[DFT-r2SCAN] zinc-blende cadmium monosulfide, substitutional Ti impurity at the Cd site (Ti(Cd)): Bader charge on Ti for defect charge state q = +2 = 1.86 e, Bader charge on Ti for defect charge state q = +1 = 1.71 e, Bader charge on Ti for defect charge state q = 0 = 1.44 e
[DFT-r2SCAN] cubic boron monophosphide, Ti interstitial defect (Ti(i)): Bader charge on Ti for defect charge state q = +2 = 1.29 e, Bader charge on Ti for defect charge state q = -1 = 1.05 e
[r²SCAN+rVV10] indium monoarsenide, substitutional Ti impurity at the In site (Ti(In)): Bader charge on Ti for defect charge state q = +1 = 1.56 e
[DFT-r2SCAN] MgO (space group Fm-3m), interstitial Ti (remark: the guest may have taken a host atom's site): Bader charge on Ti for defect charge state q = +4 = 2.22 e
[DFT-HSE06] substitutional Ti on the W site next to S vacancy in freestanding 2H-WS2 monolayer (remark: such sites, shapes and spins missed their lab check): Bader charge of Ti for the defect in charge state -1 = 1.65 e, overall spin moment when the charge is -2 = 0.0 μB, minimum Ti–S distance for defect charge -2 = 2.38 Å, Bader charge of Ti for the defect in charge state -2 = 1.63 e
[DFT-r2SCAN] beta-trisilicon tetranitride (space group P6_3/m, no. 176), Ti interstitial defect (Ti(i)): Bader charge on Ti for defect charge state q = +3 = 1.82 e, Bader charge on Ti for defect charge state q = +2 = 1.50 e, Bader charge on Ti for defect charge state q = +1 = 1.03 e, Bader charge on Ti for defect charge state q = 0 = 0.81 e, Bader charge on Ti for defect charge state q = -1 = 0.62 e
[DFT-r2SCAN] germanium, substitutional Ti dopant (Ti(Ge)): Bader charge on Ti for defect charge state q = 0 = 1.31 e
[r²SCAN+rVV10] zinc-blende GaSb (space group F-43m), Ti on Ga's site: Bader charge on Ti for defect charge state q = +1 = 1.36 e, Bader charge on Ti for defect charge state q = 0 = 1.30 e, Bader charge on Ti for defect charge state q = -1 = 1.16 e
[DFT-r2SCAN] calcium difluoride (space group Fm-3m, no. 225), Ti interstitial defect (Ti(i)) (remark: the guest may have taken a host atom's site): Bader charge on Ti for defect charge state q = +4 = 2.56 e, Bader charge on Ti for defect charge state q = +3 = 2.19 e
[r²SCAN+rVV10] clean (101) surface of anatase TiO2, top Ti atom (originally bonded to 5 O) carrying 1 acac (the surface has 1 H on its O atoms), surface area of 1.55 nm² per cell: Bader charge q of the titanium atom = 2.35 e, total net charge on the ligands (Bader) = -0.57 e, outward atomic displacement of Ti = 0.22 Å, shortest bond length between the Ti atom and the surface = 1.83 Å, remaining surface coordination of the Ti atom, ligands excluded = 5
[DFT-r2SCAN] hexagonal germanium(IV) oxide, Ti interstitial defect (Ti(i)): Bader charge on Ti for defect charge state q = +4 = 2.35 e, Bader charge on Ti for defect charge state q = +2 = 2.30 e, Bader charge on Ti for defect charge state q = +1 = 2.01 e, Bader charge on Ti for defect charge state q = 0 = 2.31 e
[DFT-r2SCAN] β-gallium sesquioxide (space group C2/m, no. 12), substitutional Ti impurity at the Ga site (Ti(Ga)), Wyckoff position 4i, 6-fold coordinated by O, average bond length 2.00 Å: Bader charge on Ti for defect charge state q = +1 = 2.38 e
[DFT-r2SCAN] hafnium zirconate (space group P-1, no. 2), substitutional Ti impurity at the Hf site (Ti(Hf)), alloy with an ordered atomic arrangement (remark: this charge state isn't settled): Bader charge on Ti for defect charge state q = +2 = 2.34 e
[r²SCAN+rVV10] alpha-germanium(II) selenide, substitutional Ti impurity at the Ge site (Ti(Ge)): Bader charge on Ti for defect charge state q = +2 = 1.67 e, Bader charge on Ti for defect charge state q = +1 = 1.54 e, Bader charge on Ti for defect charge state q = 0 = 1.36 e, Bader charge on Ti for defect charge state q = -2 = 1.32 e
[DFT-r2SCAN] gallium mononitride, Ti interstitial defect (Ti(i)) (remark: this charge state isn't settled): Bader charge on Ti for defect charge state q = +1 = 1.32 e
[DFT-r2SCAN] YAl3N4 (space group Cm), Ti on Al's site, an ordered alloy, on the 2a site with 4 N neighbours at a mean 1.95 Å: Bader charge on Ti for defect charge state q = +1 = 2.03 e
[r²SCAN+rVV10] zinc telluride, Ti interstitial defect (Ti(i)): Bader charge on Ti for defect charge state q = +2 = 1.26 e, Bader charge on Ti for defect charge state q = +1 = 1.05 e
[r²SCAN+rVV10] monoclinic As2Se3 (space group P21/c), interstitial Ti: Bader charge on Ti for defect charge state q = +4 = 1.71 e, Bader charge on Ti for defect charge state q = +3 = 1.60 e, Bader charge on Ti for defect charge state q = +2 = 1.45 e, Bader charge on Ti for defect charge state q = 0 = 1.58 e, Bader charge on Ti for defect charge state q = -2 = 1.56 e
[DFT-r2SCAN] B-diniobium pentoxide, substitutional Ti impurity at the Nb site (Ti(Nb)): Bader charge on Ti for defect charge state q = +3 = 2.34 e, Bader charge on Ti for defect charge state q = +2 = 2.32 e, Bader charge on Ti for defect charge state q = -1 = 2.35 e
[r²SCAN+rVV10] 2H-moly disulfide, substitutional Ti impurity at the Mo site (Ti(Mo)): Bader charge on Ti for defect charge state q = 0 = 1.67 e, Bader charge on Ti for defect charge state q = -1 = 1.65 e, Bader charge on Ti for defect charge state q = -2 = 1.64 e
[DFT-r2SCAN] monoclinic zirconium(IV) oxide (space group P2_1/c, no. 14), Ti interstitial defect (Ti(i)): Bader charge on Ti for defect charge state q = +4 = 2.20 e, Bader charge on Ti for defect charge state q = +3 = 1.96 e, Bader charge on Ti for defect charge state q = +2 = 1.71 e, Bader charge on Ti for defect charge state q = +1 = 1.46 e, Bader charge on Ti for defect charge state q = -1 = 1.24 e, Bader charge on Ti for defect charge state q = -2 = 1.19 e